Calculated properties

* Ru(Me-amd)2(CO)2 adsorbed on Ru(10-15) precovered with 17.7 Si per nm², 1.69 nm² cell, Me-amd: N,N'-dimethylacetamidinate: optB88-vdW//rev-vdW-DF2 (remark: the same calculation in rev-vdW-DF2 missed its lab check on clean surfaces; an adsorbed state may be short-lived; the layer is metastable; the clean surface was searched harder than the layer; it binds differently on the clean surface) adsorption energy difference from the bare surface (positive if weaker) 2.96 eV